r2SCAN + T-matrix and Boltzmann transport predicts that palladium substituting for indium in cubic indium(III) oxide (S6-symmetric In site, charge +1, no free-carrier scattering, 1e20 defects/cm³) (remark: this method missed its lab check on dopants that give free carriers) has a κ_L (300 K, defect mass perturbation only) of 13.4 W m⁻¹ K⁻¹.
r2SCAN + T-matrix and Boltzmann transport predicts that chlorine at an interstitial site in aluminum nitride (charge +1, no free-carrier scattering, averaged over directions) (remark: this method missed its lab check on dopants that give free carriers; the defect's scattering is probably a little low) has a lattice thermal conductivity at 300 K for a defect concentration of 1 × 10¹⁷ cm⁻³ of 343 W m⁻¹ K⁻¹, a phonon heat conductivity for 1 × 10¹⁸ defects per cubic centimetre at 300 K of 334 W m⁻¹ K⁻¹, a phonon contribution to the thermal conductivity at 300 K with 1 × 10¹⁹ defects per cm³ of 275 W m⁻¹ K⁻¹, a κ_L at 300 K with 1 × 10²⁰ defects/cm³ of 137 W m⁻¹ K⁻¹ and a κ_lat(300 K) at a defect concentration of 1×10²¹ cm⁻³ of 45.9 W m⁻¹ K⁻¹.
PBEsol (partly with r2SCAN force constants) + T-matrix and Boltzmann transport gives C on O's site in α-Al2O3 (space group R-3c) (charge -1, 1 unpaired electron, no free-carrier scattering, 1e20 defects/cm³, averaged over directions) (remark: the same calculation in r2SCAN missed its lab check on dopants that give free carriers; the defect's scattering is probably a little low; leaves out scattering by the defect's spin or reorientation) a lattice thermal conductivity at 300 K with defect scattering from force-constant changes only of 33.9 W m⁻¹ K⁻¹.
r2SCAN + T-matrix and Boltzmann transport gives hafnium substituting for boron in zincblende boron nitride (charge +1, no free-carrier scattering, 1e20 defects/cm³) (remark: this method missed its lab check on dopants that give free carriers) a κ_L (300 K, defect mass perturbation only) of 318 W m⁻¹ K⁻¹.
HSE06 (partly with r2SCAN force constants) + T-matrix and Boltzmann transport predicts that bismuth on a lattice site in silicon (charge +1, no free-carrier scattering) (remark: the same calculation in r2SCAN missed its lab check on dopants that give free carriers; from a small supercell, whose images affect the defect strongly) has a lattice thermal conductivity at 300 K for a defect concentration of 1 × 10¹⁷ cm⁻³ of 171 W m⁻¹ K⁻¹, a phonon heat conductivity for 1 × 10¹⁸ defects per cubic centimetre at 300 K of 159 W m⁻¹ K⁻¹, a phonon contribution to the thermal conductivity at 300 K with 1 × 10¹⁹ defects per cm³ of 125 W m⁻¹ K⁻¹ and a κ_L at 300 K with 1 × 10²⁰ defects/cm³ of 61.0 W m⁻¹ K⁻¹.
PBEsol (partly with r2SCAN force constants) + T-matrix and Boltzmann transport predicts that W on B's site in cubic BAs (space group F-43m) (charge -1, W relaxed off the site, like an interstitial beside a vacancy, no free-carrier scattering) (remark: the same calculation in r2SCAN missed its lab check on dopants that give free carriers; rough, as it's largely extrapolated to long waves; rough, as its electronic state depends on the k-points; sensitive to a small gap between the defect's levels) has a κ_lat(300 K) at a defect concentration of 1×10²¹ cm⁻³ of 21.0 W m⁻¹ K⁻¹.
PBEsol (partly with r2SCAN force constants) + T-matrix and Boltzmann transport gives antimony on a lattice site in germanium (charge +1, no free-carrier scattering) (remark: the same calculation in r2SCAN missed its lab check on dopants that give free carriers; the host's gap nearly or wholly closes in this functional) a lattice thermal conductivity at 300 K for a defect concentration of 1 × 10¹⁷ cm⁻³ of 49.9 W m⁻¹ K⁻¹, a phonon heat conductivity for 1 × 10¹⁸ defects per cubic centimetre at 300 K of 49.8 W m⁻¹ K⁻¹, a phonon contribution to the thermal conductivity at 300 K with 1 × 10¹⁹ defects per cm³ of 48.6 W m⁻¹ K⁻¹, a κ_L at 300 K with 1 × 10²⁰ defects/cm³ of 41.6 W m⁻¹ K⁻¹ and a κ_lat(300 K) at a defect concentration of 1×10²¹ cm⁻³ of 25.7 W m⁻¹ K⁻¹.
r2SCAN + T-matrix and Boltzmann transport predicts that arsenic substituting for tin in rutile stannic oxide (space group P4_2/mnm, No. 136) (charge +1, no free-carrier scattering, 1e20 defects/cm³, averaged over directions) (remark: this method missed its lab check on dopants that give free carriers; the defect's scattering is probably a little low) has a lattice thermal conductivity at 300 K with defect scattering from force-constant changes only of 41.4 W m⁻¹ K⁻¹.
HSE06 (partly with r2SCAN force constants) + T-matrix and Boltzmann transport gives germanium substituting for indium in indium(III) arsenide (charge +1, no free-carrier scattering, 1e20 defects/cm³) (remark: the same calculation in r2SCAN missed its lab check on dopants that give free carriers; the defect's scattering is probably a little low) a lattice thermal conductivity at 300 K with defect scattering from force-constant changes only of 22.9 W m⁻¹ K⁻¹.
PBEsol (partly with r2SCAN force constants) + T-matrix and Boltzmann transport predicts that hydrogen substituting for oxygen in monoclinic zirconium dioxide (threefold O site, charge +1, no free-carrier scattering, 1e20 defects/cm³, averaged over directions) (remark: the same calculation in r2SCAN missed its lab check on dopants that give free carriers; the host's anharmonic force constants fit less well than usual) has a κ_L (300 K, defect mass perturbation only) of 10.7 W m⁻¹ K⁻¹.
r2SCAN + T-matrix and Boltzmann transport gives potassium on a lattice site in cubic carbon (space group Fd-3m, No. 227) (charge +1, 2 unpaired electrons, no free-carrier scattering) (remark: this method missed its lab check on dopants that give free carriers; leaves out scattering by the defect's spin or reorientation) a lattice thermal conductivity at 300 K for a defect concentration of 1 × 10¹⁷ cm⁻³ of 2320 W m⁻¹ K⁻¹, a phonon heat conductivity for 1 × 10¹⁸ defects per cubic centimetre at 300 K of 2150 W m⁻¹ K⁻¹, a phonon contribution to the thermal conductivity at 300 K with 1 × 10¹⁹ defects per cm³ of 1450 W m⁻¹ K⁻¹ and a κ_L at 300 K with 1 × 10²⁰ defects/cm³ of 551 W m⁻¹ K⁻¹.
HSE06 (partly with r2SCAN force constants) + T-matrix and Boltzmann transport predicts that nickel at an interstitial site in gallium(III) nitride (charge +2, 2 unpaired electrons, no free-carrier scattering, 1e20 defects/cm³) (remark: the same calculation in r2SCAN missed its lab check on dopants that give free carriers; the defect's scattering is probably a little low; leaves out scattering by the defect's spin or reorientation) has an in-plane (⊥ c) lattice thermal conductivity at 300 K of 126 W m⁻¹ K⁻¹ and a lattice thermal conductivity along the c axis at 300 K of 116 W m⁻¹ K⁻¹.
HSE06 (partly with r2SCAN force constants) + T-matrix and Boltzmann transport predicts that boron substituting for zinc in rhombohedral indium gallium zinc oxide (space group R3m, No. 160) (ordered model, charge +1, no free-carrier scattering, averaged over directions) (remark: the same calculation in r2SCAN missed its lab check on dopants that give free carriers; the defect's scattering is probably a little low; the real, disordered material conducts heat much less well) has a lattice thermal conductivity at 300 K for a defect concentration of 1 × 10¹⁷ cm⁻³ of 25.4 W m⁻¹ K⁻¹, a phonon heat conductivity for 1 × 10¹⁸ defects per cubic centimetre at 300 K of 25.2 W m⁻¹ K⁻¹, a phonon contribution to the thermal conductivity at 300 K with 1 × 10¹⁹ defects per cm³ of 24.0 W m⁻¹ K⁻¹, a κ_L at 300 K with 1 × 10²⁰ defects/cm³ of 18.8 W m⁻¹ K⁻¹ and a κ_lat(300 K) at a defect concentration of 1×10²¹ cm⁻³ of 10.7 W m⁻¹ K⁻¹.
PBEsol (partly with r2SCAN force constants) + T-matrix and Boltzmann transport predicts that gallium substituting for germanium in rutile germania (space group P4_2/mnm, No. 136) (charge -1, no free-carrier scattering, 1e20 defects/cm³, averaged over directions) (remark: the same calculation in r2SCAN missed its lab check on dopants that give free carriers; the defect's scattering is probably a little low) has a lattice thermal conductivity at 300 K with defect scattering from force-constant changes only of 43.0 W m⁻¹ K⁻¹.
r2SCAN + T-matrix and Boltzmann transport gives Hf on Si's site in 3C-SiC (space group F-43m) (neutral, 1e20 defects/cm³) (remark: this method missed its lab check) a κ_L (300 K, defect mass perturbation only) of 180 W m⁻¹ K⁻¹ and a lattice thermal conductivity at 300 K with defect scattering from force-constant changes only of 297 W m⁻¹ K⁻¹.
PBEsol (partly with r2SCAN force constants) + T-matrix and Boltzmann transport gives oxygen substituting for phosphorus in zincblende boron phosphide (space group F-43m, No. 216) (charge -1, O relaxed off the site, no free-carrier scattering, 1e20 defects/cm³) (remark: the same calculation in r2SCAN missed its lab check on dopants that give free carriers; from a small supercell, whose images affect the defect strongly) a κ_ph at 300 K for a 20 nm phonon-boundary scattering length of 24.5 W m⁻¹ K⁻¹, a κ_ph at 300 K for a 100 nm phonon-boundary scattering length of 48.8 W m⁻¹ K⁻¹ and a κ_ph at 300 K for a 1000 nm phonon-boundary scattering length of 78.3 W m⁻¹ K⁻¹.
HSE06 (partly with r2SCAN force constants) + T-matrix and Boltzmann transport gives boron substituting for zinc in zinc(II) oxide (charge +1, no free-carrier scattering, 1e20 defects/cm³, averaged over directions) (remark: the same calculation in r2SCAN missed its lab check on dopants that give free carriers; the defect's scattering is probably a little low) a κ_ph at 300 K for a 20 nm phonon-boundary scattering length of 9.04 W m⁻¹ K⁻¹, a κ_ph at 300 K for a 100 nm phonon-boundary scattering length of 16.9 W m⁻¹ K⁻¹ and a κ_ph at 300 K for a 1000 nm phonon-boundary scattering length of 28.4 W m⁻¹ K⁻¹.
HSE06 (partly with r2SCAN force constants) + T-matrix and Boltzmann transport gives nitrogen substituting for germanium in zincblende Ge0.5Si0.5 (ordered model, neutral, 1 unpaired electron, N relaxed off the site, 1e20 defects/cm³) (remark: the same calculation in r2SCAN missed its lab check; leaves out scattering by the defect's spin or reorientation; from a small supercell, whose images affect the defect strongly; the real, disordered material conducts heat much less well) a κ_ph at 300 K for a 20 nm phonon-boundary scattering length of 7.26 W m⁻¹ K⁻¹, a κ_ph at 300 K for a 100 nm phonon-boundary scattering length of 14.0 W m⁻¹ K⁻¹ and a κ_ph at 300 K for a 1000 nm phonon-boundary scattering length of 25.7 W m⁻¹ K⁻¹.
PBEsol (partly with r2SCAN force constants) + T-matrix and Boltzmann transport gives C on O's site in α-Ga2O3 (space group R-3c) (charge +4, C relaxed off the site, like an interstitial beside a vacancy, no free-carrier scattering, 1e20 defects/cm³, averaged over directions) (remark: the same calculation in r2SCAN missed its lab check on dopants that give free carriers; the defect's scattering is probably a little low) a κ_ph at 300 K for a 20 nm phonon-boundary scattering length of 4.16 W m⁻¹ K⁻¹, a κ_ph at 300 K for a 100 nm phonon-boundary scattering length of 5.46 W m⁻¹ K⁻¹ and a κ_ph at 300 K for a 1000 nm phonon-boundary scattering length of 7.39 W m⁻¹ K⁻¹.
PBEsol (partly with r2SCAN force constants) + T-matrix and Boltzmann transport gives silicon substituting for arsenic in aluminum arsenide (charge -1, no free-carrier scattering, 1e20 defects/cm³) (remark: the same calculation in r2SCAN missed its lab check on dopants that give free carriers; the defect's scattering is probably a little low) a κ_ph at 300 K for a 20 nm phonon-boundary scattering length of 7.28 W m⁻¹ K⁻¹, a κ_ph at 300 K for a 100 nm phonon-boundary scattering length of 17.0 W m⁻¹ K⁻¹ and a κ_ph at 300 K for a 1000 nm phonon-boundary scattering length of 34.2 W m⁻¹ K⁻¹.
HSE06 (partly with r2SCAN force constants) + T-matrix and Boltzmann transport predicts that tin substituting for gallium in gallium antimonide (charge +1, no free-carrier scattering, 1e20 defects/cm³) (remark: the same calculation in r2SCAN missed its lab check on dopants that give free carriers; the defect's scattering is probably a little low) has a κ_ph at 300 K for a 20 nm phonon-boundary scattering length of 4.39 W m⁻¹ K⁻¹, a κ_ph at 300 K for a 100 nm phonon-boundary scattering length of 9.92 W m⁻¹ K⁻¹ and a κ_ph at 300 K for a 1000 nm phonon-boundary scattering length of 20.5 W m⁻¹ K⁻¹.
HSE06 (partly with r2SCAN force constants) + T-matrix and Boltzmann transport predicts that a vacancy on Sb's site in AlSb (space group F-43m) (charge +3, no free-carrier scattering) (remark: the same calculation in r2SCAN missed its lab check on dopants that give free carriers; the defect's scattering is probably a little low; a lower structure may have been missed; this charge state may not be the stable one) has a lattice thermal conductivity at 300 K for a defect concentration of 1 × 10¹⁷ cm⁻³ of 68.0 W m⁻¹ K⁻¹, a phonon heat conductivity for 1 × 10¹⁸ defects per cubic centimetre at 300 K of 63.5 W m⁻¹ K⁻¹, a phonon contribution to the thermal conductivity at 300 K with 1 × 10¹⁹ defects per cm³ of 41.0 W m⁻¹ K⁻¹ and a κ_L at 300 K with 1 × 10²⁰ defects/cm³ of 13.8 W m⁻¹ K⁻¹.
HSE06 (partly with r2SCAN force constants) + T-matrix and Boltzmann transport predicts that carbon substituting for indium in indium(III) phosphide (neutral, 1 unpaired electron, C relaxed off the site, 1e20 defects/cm³) (remark: the same calculation in r2SCAN missed its lab check; leaves out scattering by the defect's spin or reorientation) has a κ_ph at 300 K for a 20 nm phonon-boundary scattering length of 3.38 W m⁻¹ K⁻¹, a κ_ph at 300 K for a 100 nm phonon-boundary scattering length of 6.74 W m⁻¹ K⁻¹ and a κ_ph at 300 K for a 1000 nm phonon-boundary scattering length of 13.0 W m⁻¹ K⁻¹.
HSE06 (partly with r2SCAN force constants) + T-matrix and Boltzmann transport gives sulfur substituting for oxygen in wurtzite beryllia (neutral, 1e20 defects/cm³) (remark: the same calculation in r2SCAN missed its lab check) an in-plane (⊥ c) lattice thermal conductivity at 300 K of 221 W m⁻¹ K⁻¹ and a lattice thermal conductivity along the c axis at 300 K of 232 W m⁻¹ K⁻¹.